DFT results

According to r2SCAN+rVV10, an interstitial Li atom (Li_i) in MgSe2Zn [P-4m2] (an ordered alloy) has a net atomic charge of Li from Bader analysis, defect charge state +1 of 0.87 e.